DFT results

defect chalcopyrite HgAl2S4 by DD-r2SCANH with spin-orbit coupling => calculated band gap 3.7 eV